Iridium diffusing by the vacancy mechanism in vanadium nitride (P6̄m2) (on V's site, paired with a vacancy of V) was studied in PBEsol on r2SCAN geometries (remark: not checked against measurements), where its E_b(solute–vacancy), with E_b > 0 for attraction equals 0.79 eV.
The reaction PH2* + H* → PH* + H2(g) (elimination from an adsorbed fragment; the group's H leaves with the other site's H) at the two atoms of one dimer (Ge-PH2 and Ge-H) on otherwise H-saturated Ge(001)(2×1) (2.56 nm² cell) was studied in r2SCAN+rVV10, where its transition-state interatomic distance of the H–H bond made in the reaction equals 0.77 Å, its TS bond length of the P–H bond that is cleaved equals 2.36 Å, its TS bond length of the Ge–H bond that is cleaved equals 2.47 Å and its lower bound on the imaginary vibrational wavenumber of the transition state equals 272 cm^-1.
Within RPBE + transition-state theory with a kT/h prefactor, an O vacancy near the interface of SiO2 on the polar faces of 4H-SiC (5.2 Å into the amorphous SiO2 from interface 1, the Si face, (0001), of 4H-SiC against SiO2, total charge 0, reaction: Si-Si + NH3 → Si-NH2 + H-Si) (remark: one path at one site in one model; an end point may not be fully relaxed; more than one step, with one saddle converged; not checked against measurements) is found to have a zero-point-corrected log10 of the reverse reaction rate in s⁻¹ at 125 °C of -14.4 and a zero-point-corrected log10 of the reverse reaction rate in s⁻¹ at 400 °C of -3.0.
the gas-phase dissociative ionization e⁻ + PMe2(NiPr2) → PMe2 + NiPr2⁺ (rearranged) + 2 e⁻ was studied in r2SCAN-D4//ωB97X-D3(BJ) (remark: not checked against measurements), where its thermochemical threshold E_th(0 K) equals 7.30 eV.
Sr(W) in tungsten trioxide (P2₁/c) was studied in HSE, where its highest stable charge state equals 4 e and its lowest stable charge state equals -4 e.
Within r2SCAN with semicore states, a Zn atom (bonded to 4 O at 1.91 to 2.06 Å) (the lower in coupling of 2 such) in amorphous indium-zinc oxide (2:1 In:Zn) (defect-free, quenched sample 5) (remark: such values missed their lab check; a learned potential made the glass) is found to have a ⁶⁷Zn NMR quadrupolar coupling parameter C_Q of -24.2 MHz.
the gas-phase protolysis Cu(iPr-amd) + HN(CH3)2 → Cu(N(CH3)2) + HiPr-amd (HiPr-amd: N,N'-diisopropylacetamidine, iPr-amd: N,N'-diisopropylacetamidinate) was studied in PW6B95-D3(BJ)//ωB97X-D3(BJ) (remark: the same calculation in ωB97M-V missed its lab check on transition metals' reaction enthalpies), where its H(products) − H(reactants) at 298 K equals 78.8 kJ mol⁻¹.
Si on Ga's site next to a vacancy of Ga in wurtzite GaN (P63mc) (net spin 1 μB at charge +1 and 2 μB at charge 0) was studied in r²SCAN (remark: the spin is unsure; may be a broken-symmetry spin state; such barriers missed their lab check, and real ones can be far lower), where its electron capture barrier from Marcus theory (initial charge state +1) equals 1.95 eV and its E_b (Marcus), hole capture, q = 0 equals 0.00 eV.
Within harmonic transition-state theory on r2SCAN+rVV10//rev-vdW-DF2, the bond-breaking step that turns adsorbed SiCl₂F₂ into adsorbed SiClF₂ plus chlorine adatom on Si/Ti-terminated Ti₅Si₃(0001) (remark: the same calculation in rev-vdW-DF2 missed its lab check on barriers; run without spin, with rev-vdW-DF2's change with spin added; the program warned about an electronic state; the barrier may be too low, as DFT didn't follow the whole path; it probably has a faster way to split) is found to have a log10 k_fwd (s⁻¹) at 200 °C of 8.9, a log10 k_fwd (s⁻¹) at 300 °C of 9.6, a log10 k_fwd (s⁻¹) at 400 °C of 10.1, a 300 °C reverse rate constant per site at unit coverages, log10(k/s⁻¹) of -6.9 and a log10 of the reactive uptake coefficient per gas-surface collision at T = 300 °C of 0.0.
The C-N pair (interstitial C and interstitial N) in Co (Fm-3m) (108-site supercell) was studied in r²SCAN, where its C–N interatomic distance (most energetically favourable geometry identified) equals 3.70 Å.
Ti-substituted Ge (Fd-3m, dopant site fraction 3.12%, dopant density 1.4×10²¹ cm⁻³) (periodic array of neutral dopants, at the undoped r2SCAN lattice, no spin-orbit coupling, conduction band edge taken at L) was studied in r²SCAN (remark: not checked against measurements; other states lie between the host-like edges), where its energy separation of filled and empty bands in the doped crystal at the calculated k-points equals 0.555 eV.
Within harmonic transition-state theory on rev-vdW-DF2, the reaction Mo(CH2CHCH2)Cp(CO)2* → MoCp(CO)2* + CH2CHCH2* on Mo(111) (remark: this method missed its lab check on barriers; the barrier may be far too high, as the path may not begin at the reactant's lowest pose) is found to have a log10 k_fwd (s⁻¹) at 200 °C of 0.7, a log10 k_fwd (s⁻¹) at 300 °C of 3.2 and a log10 k_fwd (s⁻¹) at 400 °C of 4.9.
Within binary-encounter-Bethe (BEB) theory on Hartree-Fock orbitals with an ωB97M-V threshold, gaseous HfH(iPr)3 (name: hydridotriisopropylhafnium) (remark: not checked against measurements) is found to have a Maxwellian electron-impact ionization rate coefficient at T_e = 2 eV of 1.2e-15 m³/s and a Maxwellian electron-impact ionization rate coefficient at T_e = 3 eV of 8e-15 m³/s.
Within HSE06 ΔSCF, a Zr atom (bonded to 1 H at 2.00 Å and 6 O at 2.06 to 2.20 Å; bonded to the added H; 1.6 Å into the orthorhombic Hf0.5Zr0.5O2 from the interface) at an O vacancy with added 2 H (charge +2; at the interface) in a stack of (100)-oriented orthorhombic Hf₀.₅Zr₀.₅O₂ on amorphous SiO₂ (remark: atoms' shifts narrowly missed their lab check; one small model of the interface; the alloy is an ordered stand-in) is found to have a Zr 3d core-level shift relative to the same atom in the defect-free structure of 0.80 eV.
Within HSE, Si on La's site in hexagonal La2O3 (P-3m1) (charge 0, spin 1/2, about Cs symmetry, nucleus: La with 7 O at 2.33 to 2.76 Å, 3.86 Å from the atom with the most spin, mean of 2 alike) (remark: this charge is never the stable one; probably depends on the cell's size) is found to have a N↑ − N↓ in the atom's Voronoi cell of 0.005 electrons, an integrated d spin density inside the atomic PAW sphere of 0.003 electrons and a f-electron spin density integrated over the atomic PAW sphere of 0.002 electrons.
SiH₂I₂* → SiHI₂* + H* on Co/Si-terminated CoSi(100) with 1.9 Cp/nm² preadsorbed (1.56 nm² cell) was studied in harmonic transition-state theory on optB88-vdW//rev-vdW-DF2 (remark: the same calculation in rev-vdW-DF2 missed its lab check on clean surfaces' barriers), where its 300 °C reverse rate constant per site at unit coverages, log10(k/s⁻¹) equals 10.0 and its decadic logarithm of the reactive sticking coefficient at 300 °C in the absence of blocking by the layer equals 0.0.
Within DD-PBE0 on HSE06 geometries, Li on Mg's site next to interstitial H in MgO (Fm-3m) (charge -1, spin 1/2, about C3v symmetry, nucleus: O with 1 H at 1.90 Å and 5 Mg at 1.98 to 2.14 Å, 1.9 Å from the atom with the most spin, mean of 3 alike) (remark: this charge is never the stable one) is found to have a ¹⁷O isotropic hyperfine coupling constant of -111 MHz, an axial component of the ¹⁷O hyperfine tensor, (A∥ − A_iso)/2 of -21.4 MHz, a nuclear quadrupole coupling constant of ¹⁷O of 0.63 MHz and a N↑ − N↓ in the atom's Voronoi cell of 0.126 electrons.
Within PBEsol on r2SCAN geometries, Cd(Nb) in niobium disilicide (P6₂22) (rich limits set by the pure elements or spontaneous vacancies, ignoring other compounds) (remark: not checked against measurements) is found to have a Cd impurity formation energy in the Nb-rich limit, referenced to bulk Cd of 4.25 eV and a Cd impurity formation energy in the Si-rich limit, referenced to bulk Cd of 2.28 eV.
Within HISS, interstitial-type N defect near the boundary of a SiO₂ layer on Si₃N₄ (1.7 Å into the amorphous SiO2 from interface 1, bonded to 3 Si at charge +1, bonded to 2 Si at charge -3, Fermi level at the VBM of amorphous Si3N4, against N2 molecules) (remark: one site in one model; includes a wider rearrangement of the stack; its depth differs with its charge; not checked against measurements) is found to have a formation energy, charge state -1 of 5.63 eV.
Within r2SCAN-D4/SMD//B3LYP-D4, silicon oxidation by aqueous H₂O₂ in the cluster approximation (Si-Si bond of Si(SiH₃)F₂-SiH₃) (2 further explicit waters, etchant at 1 mol/L, multistep oxidation) (remark: this method missed its lab check) is found to have a complexation free energy at 25 °C (reactant complex minus separated reactants) of 19.7 kJ mol⁻¹, a Gibbs free energy of the intermediate (adduct) relative to the separated reactants at 25 °C of 31.0 kJ mol⁻¹, a ΔG(TS2) vs. separated reactants (Si–O forming, Si–Si and O–O breaking, 2 H transfers, 25 °C) of 40.6 kJ mol⁻¹ and a ΔG of the product complex vs. separated reactants (25 °C) of -517.7 kJ mol⁻¹.
Within r²SCAN, Mo(Al) in alpha-alumina (R3̄c) (net spin 0 μB at charge -3 and 1 μB at charge -4, in a metastable form at charge -3) (remark: a lower electronic state was found; an unsure charge correction; such energies were too low in their lab check) is found to have a vertical PL energy, conduction band electron captured by the defect at q = -3 of 0.47 eV, an E_opt (vertical), electron photoionization to the conduction band from charge -4 of 2.57 eV, a vertical PL energy, valence band hole captured by the defect at q = -4 of 4.59 eV and a vertical optical ionization energy, hole to the valence band, initial charge state -3 of 6.69 eV.
Within r²SCAN, cubic SrTiO3 (Pm-3m) with H on 4.17% of the O sites (2.1×10²¹ cm⁻³) (periodic array of neutral dopants, at the undoped r2SCAN lattice, no spin-orbit coupling) (remark: not checked against measurements) is found to have a Fermi energy E_F above the conduction-band minimum (CBM) of 0.204 eV.
Within RPBE on rescaled PBEsol geometries, the open [112̄] step on the (111) surface of platinum (Fm3̄m) (unreconstructed, one layer high, from the vicinal (465) surface with terraces 13.8 Å wide) (remark: such dipoles came out smaller than the few measured ones) is found to have a step-induced dipole moment μ per edge repeat (μ > 0 lowers the work function) of 0.100 D.
an extra Al atom on the surface of free-standing puckered monolayer SnSe was studied in rev-vdW-DF2 (remark: such values missed their lab check), where its (2+/1+) thermodynamic transition level above the valence band edge equals -0.60 eV, its (2+/1+) thermodynamic transition level below the conduction band edge equals 1.61 eV, its ε(+2/+1) vs. vacuum equals -5.13 eV, its (1+/1-) thermodynamic transition level above the valence band edge equals 0.94 eV, its (1+/1-) thermodynamic transition level below the conduction band edge equals 0.07 eV and its ε(+1/-1) vs. vacuum equals -3.59 eV.
Within rev-vdW-DF2, the step CH₃CH₂OH* → CH₃CH₂O* + H* on p-cymene-precovered Ru(0001) (0.6 p-cymene/nm²) (1.59 nm² cell, cymene: p-cymene) is found to have a TS O···H distance (bond cleavage) of 1.41 Å, a ν‡ (magnitude of the imaginary frequency, fixed slab) of 1162 cm^-1, a Bader charge on the adsorbate in the transition state (net) of -0.38 e and a ZPE correction to the forward barrier of -0.24 eV.
Within CCSD(T)-corrected RPA+rSE//r2SCAN+rVV10, Mo(CO)6 adsorbed on bare α-quartz SiO2(0001), closed by siloxane bridges (coverage 0.70 per nm², intact) (remark: not checked against measurements) is found to have an E_slab+ads − E_slab − E_ads,free of -0.33 eV.
Within PBEsol ΔSCF on r2SCAN+rVV10 geometries, a surface Co atom (bonded to 7 Si, and to Ga of the adsorbate; 0.6 Å below the adsorbate-free surface's top heavy atom) beside reacted GaCl3 (split into Cl2Ga (on Co and Si) and Cl (on Co and Si)) on (111)-oriented CoSi₂ with a bare surface ending in the atomic planes Si, Co, Si (coverage 0.91 per nm²) (remark: its lab check passed, but had no case like this; its calibration, in a metal, may not carry over; other products may be lower) is found to have a Co 2p3/2 binding energy (referenced to the Fermi level, calibrated to one measured line) of 778.54 eV.
Within r2SCAN ΔSCF, Te(O) in monoclinic hafnium oxide (P2₁/c) (charge +2, on the O site with 3 Hf at 2.04 to 2.14 Å, atom: Te with 3 O at 2.17 to 2.78 Å and 8 Hf at 2.60 to 3.47 Å, part of the defect) (remark: such values missed their lab check, which had only other elements) is found to have a Te 3d core-level binding energy shift relative to substitutional Te on the O site in charge state 0 of 2.50 eV, an initial-state term of ΔE_B(Te 3d) (reference: Te on the O site, defect charge 0) of 2.48 eV and a final-state component of the Te 3d CLS (vs. Te_O with q = 0) of 0.02 eV.
Site-exchange disorder in Ni₂Al₃ (P3̄m1) (long-range order parameter 0.50, where 1 is ordered and 0 random, atoms at rest, averaged over directions) was studied in PBEsol + Kubo-Greenwood (remark: not checked against measurements; the lattice partly rebuilt itself on relaxing; not fully relaxed), where its residual electrical resistivity equals 81.7 micro-ohm cm.
one Rh adatom at the triangular-microfaceted B step of the Ag(111) surface was studied in r2SCAN+rVV10 (remark: this method missed its lab check on metal adatoms; the adatom is metastable, as it's lower once it enters or rearranges the surface), where its adsorption energy at the step foot, relative to the free atom (negative = bound) equals -3.749 eV.
Within HISS, oxygen vacancy with incorporated hydrogen near the interface between amorphous HfO₂ and the amorphous Al₂O₃ beneath it (0.9 Å into the amorphous Al2O3 from interface 1) (remark: one site in one model; the passivant doesn't stay bonded at the defect; a nearby site is lower; a lower state of another sort isn't counted; includes a wider rearrangement of the stack; its depth differs with its charge; the same calculation in HSE06 missed its lab check) is found to have a (+3/+1) charge transition level above the a-HfO₂ VBM of 3.10 eV.
Be-doped InSb (F-43m, 9.0×10²⁰ cm⁻³, 6.25% of In sites substituted) (periodic array of neutral dopants, at the undoped r2SCAN+rVV10 lattice, no spin-orbit coupling) was studied in TASK on r2SCAN geometries (remark: not checked against measurements), where its E_V(doped) − E_V(undoped) with the host cores aligned equals 0.057 eV, its spectral weight retained by the valence band edge equals 97 %, its Be share of the VB edge equals 0.6 %, its change in CBM energy due to doping, with the host atom cores as reference equals 0.121 eV, its Bloch character retained by the conduction band edge equals 99 % and its projection of the CBM state onto Be equals 2.2 %.